Simulation summary

Q: What does SOGGA11-X give for orthorhombic LiSi2P3 (Imm2, orthorhombic) (+1.5% shear strain between [001] and [100])?
A: The calculated smallest direct gap is 2.623 eV, the strain energy is 0.730 meV per atom and the shearing stress (τ) is 0.820 GPa.